DFT results

| Formula | Case | Theory | Remark | Atomic s spin population ρs in the PAW sphere [electrons] | p-projected spin density integrated over the atomic PAW sphere [electrons] | d-orbital spin population in the atom's PAW sphere [electrons] |
|---|---|---|---|---|---|---|
| a-InGaZnO4 (cooling rate 270 K/ps) | In atom (neighbours O at 2.05, 2.10, 2.10, 2.18 and 2.35 Å; H at 2.30 Å; nearest metal Zn at 3.15 Å; 2.3 Å from the defect) at interstitial H (charge 0; as H on metal; nearest metals Zn at 1.8 Å, Zn at 2.0 Å, In at 2.3 Å, Ga at 2.7 Å and Ga at 3.1 Å) | HSE06 on r²SCAN geometries | a learned potential made the glass; this form is never the stable one in HSE06 | -0.005 | -0.006 | 0.002 |